Calculated properties

| Formula | Space group | Case | Functional | Remark | Substitutional energy [eV] |
|---|---|---|---|---|---|
| tetragonal Cd1 P4 Sb2 Zn2 | #111 | gallium-on-cadmium substitution (Ga_Cd), 1 in every 4 substituted | PBE | - | 0.05 |
| rhombohedral S1 Sb2 Se1 Te1 | #160 | phosphorus-on-sulfur substitution (P_S), biaxial ε_∥ = -1.5% on (0001), doping level 1/7 | PET-OMat-S (machine-learned potential) | doubtful: it includes the strain energy of another functional's geometry | 0.83 |
| GeBi2S2Te2 | - | As substituting for S (6-fold site) in a sheet, 1 in 8 | PBE | doubtful: it includes the strain energy of another functional's geometry | 1.12 |
| 2H-PbI2 | P-3m1 | Bi substituting for Pb, under -0.75% of biaxial strain in the (0001) plane, 1 in 9 | MACE-MPA-0+D3(BJ) (machine-learned potential) | - | 0.86 |
| triclinic Bi4 S1 Sb2 Te8 | #2 | magnesium-on-bismuth substitution (Mg_Bi) (next to 2 S and 4 Te), 1 in every 8 substituted | rVV10 | - | -0.89 |
| O3-type sodium chromium disulfide | - | phosphorus-on-sulfur substitution (P_S), 1 in every 14 substituted | AM05 | doubtful: it includes the strain energy of another functional's geometry | 2.16 |
| rhombohedral Cd6 S1 Se5 | #146 | magnesium-on-cadmium substitution (Mg_Cd) (site 3 of 4), 1 in every 12 substituted | SevenNet-0 (machine-learned potential) | - | -1.24 |
| tetragonal magnesium tantalate | #136 | titanium-on-tantalum substitution (Ti_Ta), 1 in every 8 substituted | PET-MAD-S 1.6+D3(BJ) (machine-learned potential) | - | 1.70 |
| monoclinic Hf1 S3 Se1 Zr1 | #6 | chlorine-on-sulfur substitution (Cl_S) (site 3 of 3), 1 in every 12 substituted | SevenNet-l3i5 (machine-learned potential) | doubtful: it includes the strain energy of another functional's geometry | -0.68 |
| monoclinic Hf1 Te4 V1 | #10 | niobium-on-vanadium substitution (Nb_V), 1 in every 4 substituted | vdW-DF-cx | doubtful: it includes the strain energy of another functional's geometry | -0.34 |
| 2H-tungsten disulfide | #194 | arsenic-on-sulfur substitution (As_S), 1 in every 16 substituted | rev-vdW-DF2 | - | 2.21 |
| monoclinic Hg1 Se1 Te2 Zn2 | #8 | gallium-on-mercury substitution (Ga_Hg), (10-10) biaxial strain ε_∥ = +4.5% (ordered-cell indexing), 1 of 4 sublattice sites | r²SCAN | - | 0.09 |
| tetragonal C2 Hf3 N2 Ti1 | #99 | selenium-on-nitrogen substitution (Se_N) (next to 2 Hf and 4 Ti), 1 in every 8 substituted | PBE+rVV10L | doubtful: it includes the strain energy of another functional's geometry | 2.86 |
| trigonal Al1 C1 Ta1 Ti1 | #164 | indium-on-aluminum substitution (In_Al), 1 in every 8 substituted | PBEsol | - | 0.34 |
| nickel gallium sulfide | - | indium-on-gallium substitution (In_Ga) in a sheet, 1 in every 8 substituted | PET-OMat-S (machine-learned potential) | not the ground state | 0.50 |
| tetragonal O4 Sn1 Ti1 | #119 | gallium-on-tin substitution (Ga_Sn), 1 in every 5 substituted | PBE | - | 1.17 |